Computed values

compound  case  theory  remark  shift of the onset of the O K-edge absorption (relative to the same atom without the defect) [eV]  shift of the centroid of the O K-edge absorption (relative to the same atom without the defect) [eV]
amorphous Ga-Zn oxide (Ga:Zn = 5:1)  O atom (neighbours Ga at 1.80 Å (which has 4 O), Ga at 1.86 Å (6 O), Ga at 2.33 Å (5 O); 3.69 Å from the defect) at an O vacancy (charge 0; the missing O was bonded to 3 Ga; nearest metals Ga at 1.3 Å, Ga at 1.4 Å, Ga at 3.0 Å, Ga at 3.2 Å and Ga at 3.5 Å)  r2SCAN with half a core hole  such values missed their lab check; a learned potential made the glass; includes a lasting rearrangement of the glass  -0.49  0.01
amorphous gallium zinc oxide with an atomic Ga:Zn ratio of 2:1  O atom (neighbours Zn at 1.95 Å (which has 4 O), Ga at 2.02 Å (4 O), Zn at 2.05 Å (4 O), Zn at 2.12 Å (4 O); 3.97 Å from the defect) at an O vacancy (charge +2; the missing O was bonded to 3 Ga; nearest metals Ga at 2.5 Å, Ga at 3.3 Å, Zn at 3.3 Å, Zn at 3.4 Å and Ga at 3.5 Å)  r2SCAN with half a core hole  such values missed their lab check; a learned potential made the glass; includes a lasting rearrangement of the glass  -0.22  -0.46
amorphous indium gallium oxide with an atomic In:Ga ratio of 2:1  O atom (neighbours Ga at 1.80 Å (which has 4 O), Ga at 1.82 Å (4 O), In at 2.20 Å (6 O); 2.54 Å from the defect) at an O vacancy (charge +2; the missing O was bonded to 1 In and 2 Ga; nearest metals Ga at 2.6 Å, In at 2.7 Å, In at 2.9 Å, Ga at 2.9 Å and Ga at 3.5 Å)  r2SCAN with half a core hole  such values missed their lab check; a learned potential made the glass; includes a lasting rearrangement of the glass  -0.53  0.00
amorphous indium zinc oxide with an atomic In:Zn ratio of 1:2  O atom (of a hydroxyl; neighbours Zn at 2.11 Å (which has 5 O), Zn at 2.13 Å (4 O), In at 2.32 Å (5 O); H at 0.989 Å; 0.99 Å from the defect) at interstitial H (charge +1; as a hydroxyl; nearest metals Zn at 2.4 Å, Zn at 2.5 Å, Zn at 2.6 Å, In at 2.7 Å and Zn at 3.0 Å)  r2SCAN with half a core hole  such values missed their lab check; a learned potential made the glass  1.89  1.42
amorphous indium zinc oxide with an atomic In:Zn ratio of 2:1  O atom (of a hydroxyl; neighbours Zn at 1.99 Å (which has 4 O), In at 2.30 Å (6 O), In at 2.46 Å (6 O); H at 0.983 Å; 0.98 Å from the defect) at interstitial H (charge +1; as a hydroxyl; nearest metals Zn at 2.4 Å, Zn at 2.6 Å, In at 2.7 Å, In at 2.9 Å and In at 2.9 Å)  LAK with a full core hole on r2SCAN geometries  such values missed their lab check; a learned potential made the glass  2.34  0.89